Calculated properties

crystal & space group & method & result \\
\hline
SrGeTeO6 & P312 & r²SCAN & abs(C$_{Q}$) for O 6.23 MHz; highest O NQR frequency 1.69 MHz \\
monoclinic EuTiO$_{3}$Cl & C2/m & r²SCAN & abs(C$_{Q}$) for Cl 4.78 MHz; highest Cl NQR frequency 2.54 MHz \\
orthorhombic Ag$_{2}$(NO$_{3}$)Cl & Pnma & r²SCAN & abs(C$_{Q}$) for Cl 5.99 MHz; highest Cl NQR frequency 3.04 MHz \\
tetragonal Pd$_{5}$GeAs & P4/mmm & r²SCAN & abs(C$_{Q}$) for As 1.17 MHz; highest As NQR frequency 0.585 MHz \\